Calculated properties

* CdBi2PbO6 (R3): GGA-PBEsol frequency of the lowest Γ-point optical mode (negative values denote imaginary frequencies) 81.67 cm-1, mean clamped-ion dielectric constant 6.804, directionally averaged long-wavelength refractive index 2.608
* MgZnHg4Se4Te2 (Cm), at 8 GPa: r²SCAN frequency of the lowest Γ-point optical mode (negative values denote imaginary frequencies) 18.69 cm-1
* K2TlPO4 (I-42m): SevenNet-l3i5+D3(BJ) (machine-learned potential) frequency of the lowest Γ-point optical mode (negative values denote imaginary frequencies) -67.87 cm-1
* Sn2GeSi5 (P3m1), -1.6% biaxial strain in the (0001) plane: HSE frequency of the lowest Γ-point optical mode (negative values denote imaginary frequencies) 49.32 cm-1